DFT results

Compound & Space group & Case & Functional & Remark & Result \\
\hline
rhombohedral MgNi$_2$In$_4$ & R$\bar{3}$m, no. 166 & (11$\bar{2}$0) slab, thickness t = 10.7 Å & HSE & - & electron work function 4.16 eV \\
Ba5Sb4 & Cmce & (001) surface, 13.5 Å film & DFT-LDA & doubtful: it includes the strain energy of another functional's geometry & surface energy 0.54 J/m² \\
monoclinic Sr$_2$Mn$_2$SnO$_8$ & C2/m, no. 12 & (110) slab, thickness t = 5.2 Å & r2SCAN+rVV10 & - & ionization potential 4.62 eV \\
rhombohedral Ti$_2$Pt$_3$Zn$_2$ & R$\bar{3}$m, no. 166 & (10$\bar{1}$1) slab, thickness t = 11.2 Å & GGA-PBEsol & - & electron work function 3.38 eV \\